Calculated properties

Compound	Space group	System	Theory	Remark	Result	observed
VRhCoPt	Pmmm	-	MACE-MPA-0 (machine-learned potential)	-	mean atomic volume 13 Å³/atom	-
RaAgSF	P4/nmm	-1.5% uniaxial strain along [001]	PBEsol	-	mean atomic volume 21 Å³/atom	-
MgLi2SnS4	P-42m	-	rSCAN	-	calculated smallest valence-to-conduction band gap at the same k-point 2.287 eV	-
LaInGeN₂O₂	P3m1	-	HSE06	-	calculated smallest valence-to-conduction band gap at the same k-point 2.148 eV	-
MgTi₂O₄	Cmcm	under biaxial strain of +1.5% in the (001) plane	r2SCAN	-	cell parameter a 2.922 angstrom; b 9.725 angstrom; lattice parameter c 9.818 angstrom; theoretical density 4.381 g/cc; mean distance to the closest neighbouring atom 2.033 angstrom; smallest first-neighbour distance of magnesium 2.073 angstrom	unstrained MgTi2O4 (spinel, Fd-3m): density = 4.05 g/cm³ (pycnometry)
FeIr₂Al₄	I4/mmm	-	r2SCAN	-	D(E) averaged from about 0.2 eV below to about 0.2 eV above EF 0.248 states/eV per atom; Voigt–Reuss–Hill shear modulus 112.1 GPa; Hill Young's modulus EH 281.4 GPa; elastic stiffness c11 315.7 GPa; elastic stiffness c12 123.6 GPa; elastic stiffness c13 125.7 GPa	-
MgAl₂HfO₆	P3̄m1	-	rev-vdW-DF2	-	mean atomic volume 11 Å³/atom	-
Ti₅Fe₄Ni	P4/mmm	-	r2SCAN+rVV10	-	mean atomic volume 13 Å³/atom	-
Fe4Pt3Pd2	C2/m	-	EAM (force field)	-	bulk elastic modulus 216 GPa	-
LuAuO₂	R3̄m	-	PBEsol	-	mean atomic volume 15 Å³/atom	-
CuAgMgSiSe2Te2	C2	-	HSE06	-	formation energy from the elements -0.5 eV atom⁻¹	-
Cd₂Zn₃Se₃Te₂	R3m	-	Stillinger-Weber (force field)	-	bulk elastic modulus 59 GPa	-
WNb₃S₇Te	Pm	-	r2SCAN+rVV10	-	D(E) averaged from about 0.4 eV below to about 0.4 eV above EF 0.541 states/eV per atom	-
Sc3Pt2In	P4/mmm	-	MN12-SX	-	calculated Eg 0.0 eV	-
Hf₂PtNiGe₂	R3m	-	HSE06	doubtful: it includes the strain energy of another functional's geometry	formation energy from the elements -1.0 eV atom⁻¹	-
ZrSc₂Pt₃Zn₃	Amm2	-	HSE12	-	mean atomic volume 17 Å³/atom	-